DFT results

orthorhombic HfMo2N2 (space group #71) was studied in r2SCAN+SOC, where its density of states within about 0.2 eV of the Fermi level equals 0.427 states/eV per atom.
Fe2PdAl2B2 (space group Cmmm) (-1.6% biaxial strain in the (001) plane) was studied in hybrid DFT (HSE06), where its density of states within about 0.2 eV of the Fermi level equals 0.213 states/eV per atom, its spin polarisation near the Fermi level equals -14.16 % and its largest spin moment on one atom equals 2.005 μB.